Calculated properties

Within r2SCAN+U+rVV10, scandium titanium chloride (ScTi2Cl6) (space group C2) is found to have a magnetic moment of 0.11 μB/atom.
Within a learned potential, which relaxed it where DFT didn't, cesium nickel gold fluoride (CsNiAuF6) (space group I-4m2) is found to have a volume, as a learned potential alone relaxes it of 17.49 Å³ per atom, a formation energy, as a learned potential alone relaxes it of -1.810 eV per atom and an energy above rivals, as a learned potential alone relaxes it of 185 meV per atom.
Within r2SCAN+U, F6FeHe2Zr (space group I4/mmm) is found to have a largest atomic moment of 3.48 μB, a magnetisation of 0.00 T and a lead of parallel spins over the best other order of -1 meV per magnetic atom.
Within mBJ, Cu2SnS3 (space group Cc) is found to have a calculated excess of the least direct gap over the band gap in mBJ of 0.00 eV.